Computed values

* GaSb (F-43m) with Ge on 3.12% of the Sb sites (5.5×10²⁰ cm⁻³), periodic array of neutral dopants, at the undoped r2SCAN+rVV10 lattice, no spin-orbit coupling: r2SCAN (remark: not checked against measurements) impurity scattering potential for holes (rms matrix element times cell volume) at q = 0.52 Å⁻¹ and 0.30 eV from the valence band edge 30 eV Å³
* HfS2 (P-3m1) with N on 2.08% of the S sites (6.2×10²⁰ cm⁻³), bulk layered crystal, periodic array of neutral dopants, at the undoped r2SCAN+rVV10 lattice, no spin-orbit coupling: HSE06 on r2SCAN+rVV10 geometries (remark: not checked against measurements) impurity scattering potential for holes (rms matrix element times cell volume) at q = 0.58 Å⁻¹ and 0.04 eV from the valence band edge 36 eV Å³
* AlP (F-43m) with Mg on 6.25% of the Al sites (1.5×10²¹ cm⁻³), periodic array of neutral dopants, at the undoped r2SCAN lattice, no spin-orbit coupling: LAK on r2SCAN geometries (remark: not checked against measurements) impurity scattering potential for holes (rms matrix element times cell volume) at q = 0.81 Å⁻¹ and 0.16 eV from the valence band edge 72 eV Å³
* BP (F-43m) with Be on 3.12% of the B sites (1.3×10²¹ cm⁻³), periodic array of neutral dopants, at the undoped r2SCAN lattice, no spin-orbit coupling: TASK on r2SCAN geometries (remark: not checked against measurements) impurity scattering potential for holes (rms matrix element times cell volume) at q = 0.69 Å⁻¹ and 0.43 eV from the valence band edge 62 eV Å³
* GaAlAs2 (P-4m2) with C on 1.56% of the As sites (3.4×10²⁰ cm⁻³), ordered alloy, periodic array of neutral dopants, at the undoped r2SCAN lattice, no spin-orbit coupling: LAK on r2SCAN geometries (remark: not checked against measurements) impurity scattering potential for holes (rms matrix element times cell volume) at q = 0.48 Å⁻¹ and 0.17 eV from the valence band edge 9 eV Å³
* InAlP2 (P-4m2) with Cd on 12.5% of the In sites (1.4×10²¹ cm⁻³), ordered alloy, periodic array of neutral dopants, at the undoped r2SCAN lattice, no spin-orbit coupling: TASK on r2SCAN geometries (remark: not checked against measurements) impurity scattering potential for holes (rms matrix element times cell volume) at q = 0.78 Å⁻¹ and 0.21 eV from the valence band edge 84 eV Å³
* AlSb (F-43m) with Zn replacing 3.12% of the Al atoms (5.4×10²⁰ cm⁻³), neutral dopant repeated periodically, cell clamped at the dopant-free r2SCAN+rVV10 lattice, SO coupling ignored: TASK on r2SCAN geometries (remark: not checked against measurements) impurity scattering potential for holes (rms matrix element times cell volume) at q = 0.51 Å⁻¹ and 0.21 eV from the valence band edge 71 eV Å³
* AlSb (F-43m) with Cd replacing 3.12% of the Al atoms (5.4×10²⁰ cm⁻³), neutral dopant repeated periodically, cell clamped at the dopant-free r2SCAN+rVV10 lattice, SO coupling ignored: HSE06 on r2SCAN geometries (remark: not checked against measurements) impurity scattering potential for holes (rms matrix element times cell volume) at q = 0.51 Å⁻¹ and 0.21 eV from the valence band edge 99 eV Å³
* CdTe (F-43m) with Cu replacing 3.12% of the Cd atoms (4.5×10²⁰ cm⁻³), neutral dopant repeated periodically, cell clamped at the dopant-free r2SCAN+rVV10 lattice, SO coupling ignored: LAK on r2SCAN geometries (remark: not checked against measurements) impurity scattering potential for holes (rms matrix element times cell volume) at q = 0.48 Å⁻¹ and 0.18 eV from the valence band edge 130 eV Å³
* AlP (F-43m) with Be on 6.25% of the Al sites (1.5×10²¹ cm⁻³), periodic array of neutral dopants, at the undoped r2SCAN lattice, no spin-orbit coupling: TASK on r2SCAN geometries (remark: not checked against measurements) impurity scattering potential for holes (rms matrix element times cell volume) at q = 0.81 Å⁻¹ and 0.16 eV from the valence band edge 42 eV Å³
* AlAs (F-43m) with Be on 3.12% of the Al sites (6.8×10²⁰ cm⁻³), periodic array of neutral dopants, at the undoped r2SCAN lattice, no spin-orbit coupling: TASK on r2SCAN geometries (remark: not checked against measurements) impurity scattering potential for holes (rms matrix element times cell volume) at q = 0.55 Å⁻¹ and 0.17 eV from the valence band edge 33 eV Å³
* C-substituted AlP (F-43m, P-site dopant fraction 6.25%, dopant concentration 1.5×10²¹ cm⁻³), periodic neutral impurities, r2SCAN lattice of the undoped host, spin-orbit coupling neglected: HSE06 on r2SCAN geometries (remark: not checked against measurements) impurity scattering potential for holes (rms matrix element times cell volume) at q = 0.81 Å⁻¹ and 0.16 eV from the valence band edge 30 eV Å³
* HfS$_2$ (P-3m1) with 1.04% N substitution for S (3.1×10²⁰ cm⁻³), layered bulk, periodic dopants (q = 0), undoped r2SCAN+rVV10 cell, w/o SOC: LAK on r2SCAN+rVV10 geometries (remark: not checked against measurements) impurity scattering potential for holes (rms matrix element times cell volume) at q = 0.50 Å⁻¹ and 0.02 eV from the valence band edge 21 eV Å³
* SiGe (F-43m) with Be replacing 1.56% of the Ge atoms (3.7×10²⁰ cm⁻³), ordered alloy, periodically repeated neutral dopants, lattice constants fixed at the undoped r2SCAN values, no SOC: TASK on r2SCAN geometries (remark: not checked against measurements) impurity scattering potential for holes (rms matrix element times cell volume) at q = 0.49 Å⁻¹ and 0.26 eV from the valence band edge 72 eV Å³